Calculated properties

cubic MgNiAgIn (space group F-43m, No. 216) | PBEsol | elastic constant C44: 62.06 GPa | Drude plasma energy (mean over directions): 7.045 eV | resistivity times mean free path, ρλ (mean over directions): 8.975 10⁻¹⁶ Ω m² | Poisson's ratio (Hill average): 0.355
tetragonal Tl2ZnF4 (space group I4/mmm, No. 139) | PBEsol | elastic constant C44: -2.11 GPa
hexagonal Sc3CuRh2Ga3 (space group P-62m, No. 189) | PET-OMAD-S (machine-learned potential) | elastic constant C44: 62.42 GPa | Poisson's ratio (Hill average): 0.369 | longitudinal speed of sound in a polycrystal: 4.630 km/s | transverse speed of sound in a polycrystal: 2.110 km/s | elastic Debye temperature: 280.6 K
tetragonal BaCu2B2 (space group I4/mmm, No. 139) | MACE-MPA-0 (machine-learned potential) | elastic constant C44: 27.18 GPa | Poisson's ratio (Hill average): 0.320 | longitudinal speed of sound in a polycrystal: 4.294 km/s | transverse speed of sound in a polycrystal: 2.210 km/s | elastic Debye temperature: 288.7 K
trigonal ordered Cd0.375Hg0.625S0.75Se0.25 (space group P3m1, No. 156) | Stillinger-Weber (force field) | elastic constant C44: 24.68 GPa | Poisson's ratio (Hill average): 0.306 | longitudinal speed of sound in a polycrystal: 3.816 km/s | transverse speed of sound in a polycrystal: 2.018 km/s | elastic Debye temperature: 227.5 K
InAl4P2Sb3 (space group R3m) | PBEsol | elastic constant C44: 26.02 GPa | Poisson's ratio (Hill average): 0.287 | Vickers hardness (empirical estimate): 4.356 GPa | longitudinal speed of sound in a polycrystal: 4.867 km/s | transverse speed of sound in a polycrystal: 2.658 km/s | elastic Debye temperature: 296.3 K
rhombohedral NaLi4NBr2 (space group R-3m, No. 166) | MACE-MPA-0 (machine-learned potential) | elastic constant C44: 24.25 GPa | Poisson's ratio (Hill average): 0.222 | longitudinal speed of sound in a polycrystal: 4.958 km/s | transverse speed of sound in a polycrystal: 2.963 km/s | elastic Debye temperature: 382.2 K
tetragonal CoRh4Al5 (space group P4/m, No. 83) | MACE-MPA-0 (machine-learned potential) | elastic constant C44: 118.6 GPa | Poisson's ratio (Hill average): 0.277 | longitudinal speed of sound in a polycrystal: 6.695 km/s | transverse speed of sound in a polycrystal: 3.720 km/s | elastic Debye temperature: 522.3 K
P2Se3 (space group P-3m1) | LDA | elastic constant C44: 9.82 GPa | Poisson's ratio (Hill average): 0.284
tetragonal ordered GaP0.5As0.25Sb0.25 (space group I-4, No. 82) | GFN1-xTB (tight binding) | elastic constant C44: 41.01 GPa | Poisson's ratio (Hill average): 0.284 | Vickers hardness (empirical estimate): 4.785 GPa | longitudinal speed of sound in a polycrystal: 4.780 km/s | transverse speed of sound in a polycrystal: 2.624 km/s | elastic Debye temperature: 300.9 K
cubic MgHfNi2 (space group Fm-3m, No. 225) | AM05 | elastic constant C44: 72.74 GPa | Poisson's ratio (Hill average): 0.312 | longitudinal speed of sound in a polycrystal: 4.833 km/s | transverse speed of sound in a polycrystal: 2.524 km/s | elastic Debye temperature: 345.3 K
tetragonal RuCuGa2 (space group P4/mmm, No. 123) | PET-MAD-S 1.6 (machine-learned potential) | elastic constant C44: 95.56 GPa | Poisson's ratio (Hill average): 0.358 | longitudinal speed of sound in a polycrystal: 4.789 km/s | transverse speed of sound in a polycrystal: 2.251 km/s | elastic Debye temperature: 318.9 K